{"compound": "ordered W₅Ge₀.₅Si₂.₅", "space_group": "C2", "system": "Si-site Al (next to 2 Ge and 8 W), 1 out of 10", "method": "HSE06", "ΔE_sub [eV]": 0.10}
{"compound": "BaAu₂SnS₄", "space_group": "C222₁", "system": "Sn-site Bi, 1 out of 4", "method": "r2SCAN", "ΔE_sub [eV]": 1.40}
{"compound": "ramsdellite-type titania", "system": "Ti-site Cr, 1 out of 8", "method": "HSE06", "ΔE_sub [eV]": 4.20}
{"compound": "chalcopyrite copper gallium telluride", "system": "Ga-site Mn, 1 out of 10", "method": "vdW-DF2", "remark": "doubtful: it includes the strain energy of another functional's geometry", "ΔE_sub [eV]": 0.38}